Simulation summary

Q: What does r2SCAN give for Ag10InSn in No. 12 (+3% biaxial strain in the (001) plane, other dimensions held)?
A: The calculated energy gap is 0.00 eV.

Q: What does TASK give for TaB2F8 in C2/m?
A: The calculated energy gap is 0.00 eV.

Q: What does HSE12 give for TiS2 in No. 160 (on the lattice of TiSe2)?
A: The calculated energy gap is 1.15 eV.
Experimentally, unstrained TiS2 (C6 (CdI2 type), P-3m1) has an optical gap of 0.7 eV (298 K, near-stoichiometric, slightly Ti-rich).

Q: What does HSEsol give for LaIrPt in Imma?
A: The calculated energy gap is 0.00 eV.

Task: estimate the HSE06 result for Ca3AuAl3Ge2 in No. 189.
Answer: calculated energy gap 0.00 eV

Task: estimate the HSE06 result for ZrMo2AlN4 in No. 156 (on the lattice of WMo2AlN4).
Answer: calculated energy gap 0.00 eV

Q: What does QSGW give for MgSiO3 in No. 11?
A: The calculated energy gap is 9.36 eV.
As measured, MgSiO3 (enstatite, Pbca) has a band gap of 8.8 eV (300 K, normal-incidence specular reflectance).

Q: What does LDA give for Pd2Cd3 in No. 164?
A: The calculated energy gap is 0.00 eV.